* gaseous Mo(NMe2)2⁻, quartet, anion of: bis(dimethylamido)molybdenum: r2SCAN-D4//ωB97X-D3(BJ) electronic energy difference (sextet minus quartet) 0.16 eV
* gaseous MoF(NH2)⁻, quartet, anion of: amidofluoromolybdenum: ωB97M-V//ωB97X-D3(BJ) (remark: a ground state's spin is unsure) electronic energy difference (sextet minus quartet) 0.29 eV
* gaseous NbF⁻, quartet, anion of: niobium monofluoride: r2SCAN-D4//ωB97X-D3(BJ) (remark: a ground state's spin is unsure) electronic energy difference (sextet minus quartet) -0.13 eV
* gaseous Cr(CO)2⁻, quartet, anion of: dicarbonylchromium: ωB97M-V//ωB97X-D3(BJ) (remark: the sextet is spin-contaminated, so the true gap may differ much; a ground state's spin is unsure; spin-contaminated) electronic energy difference (sextet minus quartet) 0.07 eV
* gaseous OsBr, name: osmium monobromide: PBE0-D3(BJ)//ωB97X-D3(BJ) electronic energy difference (sextet minus quartet) 0.10 eV
* gaseous W(N2)⁻, quartet, anion of: (dinitrogen)tungsten: B2GP-PLYP-D3(BJ)//ωB97X-D3(BJ) (remark: a ground state's spin is unsure) electronic energy difference (sextet minus quartet) -0.01 eV
* gaseous ReF3⁻, quartet, anion of: rhenium trifluoride: PBE0-D3(BJ)//ωB97X-D3(BJ) electronic energy difference (sextet minus quartet) 0.24 eV
* gaseous W(OMe), name: methoxotungsten: PBE0-D3(BJ)//ωB97X-D3(BJ) (remark: a ground state's spin is unsure) electronic energy difference (sextet minus quartet) -0.22 eV
* gaseous CoO2, name: cobalt dioxide: B2GP-PLYP-D3(BJ)//ωB97X-D3(BJ) (remark: a ground state's spin is unsure) electronic energy difference (sextet minus quartet) 0.66 eV
* gaseous MnMe(CO)⁻, quartet, anion of: carbonyl(methyl)manganese: ωB97M-V//ωB97X-D3(BJ) (remark: spin-contaminated) electronic energy difference (sextet minus quartet) 0.50 eV
* gaseous MnH(CO)⁻, quartet, anion of: carbonylhydridomanganese: r2SCAN-D4//ωB97X-D3(BJ) electronic energy difference (sextet minus quartet) -0.01 eV
* gaseous OsCl, name: osmium monochloride: ωB97M-V//ωB97X-D3(BJ) electronic energy difference (sextet minus quartet) 0.28 eV
* gaseous RuFCl3⁻, quartet, anion of: trichlorofluororuthenium: ωB97M-V//ωB97X-D3(BJ) electronic energy difference (sextet minus quartet) 0.45 eV
* gaseous Mo(NCMe)2⁻, quartet, anion of: bis(acetonitrile)molybdenum: r2SCAN-D4//ωB97X-D3(BJ) electronic energy difference (sextet minus quartet) 0.23 eV
* gaseous Mo(CO)(N2)⁻, quartet, anion of: carbonyl(dinitrogen)molybdenum: ωB97M-V//ωB97X-D3(BJ) (remark: a ground state's spin is unsure; spin-contaminated) electronic energy difference (sextet minus quartet) 0.23 eV
* gaseous CoOCl⁺, quartet, cation of: chlorooxocobalt: PBE0-D3(BJ)//ωB97X-D3(BJ) (remark: a ground state's spin is unsure) electronic energy difference (sextet minus quartet) 0.04 eV